Simulation summary

compound, space group, case, theory, remark, result
monoclinic HfO₂, -, S_O–Si_Hf pair, hybrid DFT (HSE06), a level of S_O–Si_Hf may be missing, metastable (1+/0) level relative to the valence band maximum 1.37 eV; metastable (1+/0) level's depth below the conduction band minimum 4.32 eV; metastable (0/1-) level relative to the valence band maximum 5.44 eV; metastable (0/1-) level's depth below the conduction band minimum 0.25 eV
orthorhombic ZrRhNaO₄, #74, -, DFT (r2SCAN), -, average volume per atom 13 Å³/atom
orthorhombic Ba₂P₂O₇, -, "(0 0 1)-oriented surface, top layer Ba, then 2 O", DFT (r2SCAN), -, E_surf 0.8 J m-2
monoclinic SrBaSiS₄, #11, "(0 0 1)-oriented surface, top layer Ba, then S", r2SCAN+rVV10, -, E_surf 0.6 J m-2